compound & space group & case & functional & remark & result & lab value \\
\hline
manganese selenide & P-3m1 & - & r²SCAN & - & formation energy -0.90 eV/atom & MnSe (α, Fm-3m): formation enthalpy -171.5 kJ/mol (298.15 K) \\
CaGd4O4(BO3)2 & P-1 & - & r²SCAN & - & formation energy -3.39 eV/atom & - \\
ZnMnTiO4 (zinc manganese titanium oxide) & Imma & - & r2SCAN+U & - & ρ 4.92 g cm⁻³ & - \\
scheelite-type potassium perrhenate & - & gap: HSE06, wavelength: 589, thickness: 500 & r2SCAN with independent particles and HSE06's gap, where absorption reaches 1 per μm & - & photon energy at α = 1 × 10⁴ cm⁻¹ 5.83 eV & - \\
Li2Mo3N2S4 & Cm & - & r²SCAN & - & magnetization M 0.00 μB/atom & - \\
NiReF6 (nickel rhenium fluoride) & R-3 & - & r2SCAN+U & - & formation energy -2.33 eV/atom & - \\
Eu-Au compound Eu3Au2 & R-3 & - & r²SCAN & - & formation energy -0.75 eV/atom & - \\
YZr3C3N & P4/mmm & - & r²SCAN & - & magnetization M 0.00 μB/atom & - \\
VWC2 (vanadium tungsten carbide) & P6_3/mmc & ion: Cu, by: interstitial & the learned potential PET-MAD (on structures that it relaxed and DFT didn't) & - & ML-potential diffusion barrier for interstitial Cu 3.13 eV & - \\
LiMn15O32 (lithium manganese oxide) & Fmmm & - & r2SCAN+U & - & ρ 5.00 g cm⁻³; energy above the convex hull of competing phases 74 meV atom⁻¹; Fermi-level density of states 0.22 per eV per atom & - \\
NaTiF4 (sodium titanium fluoride) & Cmmm & - & r²SCAN & the magnetic order is undecided & maximum magnetic moment on an individual atom 0.68 μ_B; saturation magnetisation μ_0M_s 0.15 T; energy of the lowest non-ferromagnetic order relative to the ferromagnetic state 0.0 meV per magnetic atom & - \\
BeInAlTe4 (beryllium indium aluminum telluride) & I-4 & - & r2SCAN+rVV10 & - & V/N 30.2 Å³ per atom & - \\